Formula & Space group & Case & Theory & Remark & Result \\
\hline
an O vacancy with added N near the interface of amorphous HfO2 on amorphous Al2O3 & - & 0.1 Å into the amorphous Al2O3 from interface 1 & HSE06 & one site in one model; the defect moves or rebonds away from this site; a lower structure may be missing; includes a wider rearrangement of the stack; not checked against measurements & ΔE of the passivation reaction with N2 molecules as reference, E_F = midgap of a-HfO2 (ΔE < 0 exothermic) 2.01 eV; E_reaction (passivation by NH3, −3/2 H2) at E_F = E_midgap of a-HfO2, negative for exothermic 3.12 eV \\
bilayer model 2 of a-SiO2 on top of a-InGaZnO4 & - & O atom (bonded to 2 Si at 1.61 to 1.65 Å with an angle of 142°; 2.7 Å from the defect's centre; 1.0 Å into the amorphous SiO2 from the interface) at an O vacancy with added N (charge 0; spin moment 1 μB; 1.8 Å into the amorphous SiO2 from the interface) in a stack & PBEsol ΔSCF on HSE06 geometries & atoms' shifts narrowly missed their lab check; one small model of the interface & initial-state term of ΔE_B(O 1s) relative to the same atom in the defect-free model 0.08 eV; core-hole screening contribution to the O 1s shift with respect to the same atom in the absence of the defect -0.10 eV \\
amorphous In-Zn-O with In:Zn = 1:3 & - & In atom (bonded to 5 O; to 6 O without the defect; 2.50 Å from the defect) at an O vacancy (charge +2; the missing O was bonded to 1 In and 3 Zn; nearest metals Zn at 2.1 Å, Zn at 2.1 Å, In at 2.5 Å, Zn at 2.8 Å and In at 3.3 Å) & r2SCAN & not checked against measurements; a learned potential made the glass; without the cell's charged background, about 0.2 eV higher per unit of positive charge; with the core hole its sign may differ & In 1s XPS binding energy shift (initial-state approximation) referenced to the mean of all In sites in the defect-free film 0.35 eV; initial-state In 1s core-level shift (CLS) from the same atom's binding energy in the pristine structure 0.14 eV \\
zinc monoxide & - & pair made of an In-for-Zn substitution and a Zn vacancy (InZn–VZn), lowest formation energy configuration for each q & DD-r2SCAN & not checked against measurements & Ω_rel at q = 0 6.4 Å3; dE_f/dε for biaxial strain in the (001) plane, tension positive, q = 0 -151 meV/%; minimum ∂E_form/∂ε over orientations, uniaxial tension along [100] with lateral relaxation, charge state 0 -44 meV/%; strain derivative of the defect formation energy for uniaxial stress along [100] (tensile strain positive), charge state 0, maximum over defect orientations -37 meV/% \\
zirconium(IV) carbide & Fm-3m & Fe-for-Zr substitution (FeZr), Δμ_i ≤ 0 and vacancy E_f ≥ 0 as the only bounds on the rich limits, no limits from other compounds & r2SCAN & not checked against measurements & Fe impurity formation energy in the Zr-rich limit, referenced to bulk Fe 4.25 eV; Fe impurity formation energy in the C-rich limit, referenced to bulk Fe 3.10 eV \\
gaseous BEt2 & - & name: diethylboron & G0W0@ωB97X-D3(BJ)//ωB97X-D3(BJ) & not checked against measurements & electron binding energy of occupied level 13, numbered downward from the highest with degenerate levels taken together 21.0 eV; electron binding energy of occupied level 14, numbered downward from the highest with degenerate levels taken together 24.2 eV \\
H-WTe2 (one layer) on a polar CuInP2S6 monolayer substrate & - & √3×√3 on 1×1 cells, rotated by 30°, the polar layer strained to fit, the polar layer's dipole towards H-WTe2, which lies on its side with the Cu & rev-vdW-DF2 & not checked against measurements & E_v vs. top-surface vacuum level -4.918 eV; conduction band minimum relative to the top vacuum level -4.149 eV \\
monoclinic ZrO2 & P21/c & Ru on Zr's site, charge +2, spin 1, about C1 symmetry, nucleus: Zr with 7 O at 2.04 to 2.27 Å, 3.45 Å from the atom with the most spin & PBEsol on HSE06 geometries & not checked against measurements; the ground state is unsure & quadrupole interaction constant eQV_zz/h for zirconium-91 -27.4 MHz \\